DFT results

DFT (PBEsol) run on In6Ga2Te7S (Amm2, #38), -1% [100] uniaxial strain finished: ΔE vs. the undeformed cell = 0.578 meV/atom, axial stress under uniaxial loading (tensile positive) = -0.647 GPa
PET-OMat-S (machine-learned potential) run on CeMg (Pm-3m, #221), +1.6% [001] uniaxial strain finished: ΔE vs. the undeformed cell = 0.274 meV/atom, axial stress under uniaxial loading (tensile positive) = 0.204 GPa
DFT (PBEsol) run on wurtzite beryllium oxide (P63mc, #186), +1% [11-20] uniaxial strain finished: ΔE vs. the undeformed cell = 0.755 meV/atom, axial stress under uniaxial loading (tensile positive) = 3.789 GPa
PET-OMat-S (machine-learned potential) run on gallium (Ga) (I-43d, #220), +3% [110] uniaxial strain finished: ΔE vs. the undeformed cell = -3.258 meV/atom, axial stress under uniaxial loading (tensile positive) = -0.737 GPa
rigid-ion Morse (force field) run on Cu2ZnSnO4 (P-3m1, #164), ε_biax = +0.75% in the (0001) plane finished: ΔE vs. the undeformed cell = 1.027 meV/atom, mean in-plane stress (negative in compression) = 1.635 GPa
PET-OMat-S (machine-learned potential) run on Na2LiClBr2 (P3m1, #156), ε_biax = -3% in the (0001) plane finished: ΔE vs. the undeformed cell = 6.293 meV/atom, mean in-plane stress (negative in compression) = -1.465 GPa
DFT (PBEsol) run on Co4NiSi10 (I4/mmm, #139), ε_biax = -1% in the (110) plane finished: ΔE vs. the undeformed cell = 1.695 meV/atom, mean in-plane stress (negative in compression) = -2.194 GPa
PET-MAD-S 1.6 (machine-learned potential) run on Ag2In2SSe3 (C2, #5), -2.25% [100] uniaxial strain finished: ΔE vs. the undeformed cell = 1.179 meV/atom, axial stress under uniaxial loading (tensile positive) = -0.601 GPa
MACE-MPA-0 (machine-learned potential) run on Mg3CdZn2O6 (Cm, #8), -3% [010] uniaxial strain finished: ΔE vs. the undeformed cell = 4.276 meV/atom, axial stress under uniaxial loading (tensile positive) = -3.597 GPa
PET-OMAD-S (machine-learned potential) run on TiTaAl4 (Amm2), +2% biaxial strain in the (010) plane finished: ΔE vs. the undeformed cell = 8.547 meV/atom, mean in-plane stress (negative in compression) = 4.317 GPa
DFT (PBEsol) run on GeSi3 (R3m, #160), ε_biax = +0.75% in the (0001) plane finished: ΔE vs. the undeformed cell = 1.430 meV/atom, mean in-plane stress (negative in compression) = 1.515 GPa
PET-MAD-S 1.6 (machine-learned potential) run on Sn5GeSi10 (P2), -1% biaxial strain in the (100) plane finished: ΔE vs. the undeformed cell = 1.582 meV/atom, mean in-plane stress (negative in compression) = -1.066 GPa
DFT (PBEsol) run on GaAlN2 (P3m1, #156), +2% biaxial strain parallel to (11-20), zero out-of-plane strain finished: ΔE vs. the undeformed cell = 12.17 meV/atom, mean in-plane stress (negative in compression) = 8.734 GPa
PET-OMat-S (machine-learned potential) run on AlSc4N5 (R-3m), +2% biaxial strain in the (0001) plane finished: ΔE vs. the undeformed cell = 12.56 meV/atom, mean in-plane stress (negative in compression) = 8.973 GPa
SevenNet-0 (machine-learned potential) run on GeSiO4 (Cmmm, #65), +1.5% shear, axes [010] and [100] finished: ΔE vs. the undeformed cell = 0.485 meV/atom, shearing stress = 1.172 GPa
DFT (PBE) run on Cs2Rb2Cl3Br (P4mm, #99), ε_biax = +1.6% in the (100) plane finished: ΔE vs. the undeformed cell = 1.344 meV/atom, mean in-plane stress (negative in compression) = 0.359 GPa
MACE-MPA-0 (machine-learned potential) run on selenospinel CuRh2Se4, ε_biax = -0.8% in the (001) plane finished: ΔE vs. the undeformed cell = 1.054 meV/atom, mean in-plane stress (negative in compression) = -1.056 GPa
rigid-ion Morse (force field) run on MnCoSn2O6 (R3, #146), ε_biax = +1.5% in the (0001) plane (remark: not the ground state) finished: ΔE vs. the undeformed cell = 4.719 meV/atom, mean in-plane stress (negative in compression) = 4.331 GPa
DFT (r2SCAN) run on TiTaSi4 (F222), -2% biaxial strain in the (010) plane (remark: doubtful) finished: ΔE vs. the undeformed cell = 19.48 meV/atom
MACE-MPA-0 (machine-learned potential) run on silica (SiO2) (P6222, #180), ε_biax = -0.8% in the (11-20) plane finished: ΔE vs. the undeformed cell = 1.200 meV/atom, mean in-plane stress (negative in compression) = -1.714 GPa
PET-OMat-S (machine-learned potential) run on Ti2Cl3Br3, two-dimensional (2D) nanosheet, under an in-plane biaxial strain of +1% finished: ΔE vs. the undeformed cell = 0.594 meV/atom, mean in-plane 2D stress (positive = tensile) = 0.213 N/m
GFN1-xTB (tight binding) run on Si2GeSn (Pmm2, #25), ε_biax = +2% in the (001) plane finished: ΔE vs. the undeformed cell = 5.538 meV/atom, mean in-plane stress (negative in compression) = 1.754 GPa
PET-MAD-S 1.6 (machine-learned potential) run on Cd2Zn6S7Se (Cm, #8), +1.5% biaxial strain parallel to (010), zero out-of-plane strain finished: ΔE vs. the undeformed cell = 4.714 meV/atom, mean in-plane stress (negative in compression) = 2.277 GPa
rev-vdW-DF2 run on CdI2-type hafnium diselenide, ε_biax = -3% in the (0001) plane finished: ΔE vs. the undeformed cell = 21.47 meV/atom, mean in-plane stress (negative in compression) = -4.768 GPa